bare monoclinic HfO2(001), surface Hf atom (bonded to 5 O, and to F of the adsorbate; 0.9 Å below the adsorbate-free surface's top heavy atom) beside intact adsorbed WF6, coverage 0.95 per nm² by HSE06 ΔSCF on r²SCAN+rVV10 geometries (remark: its lab check passed, but had no case like this; the surface is metastable, as it has a lower form; at best metastable, as a reacted form is lower; a bond of the surface opens; less sure for a transition metal in a compound) => core-level Hf 4f7/2 binding-energy shift (relative to the substrate's own line) 0.15 eV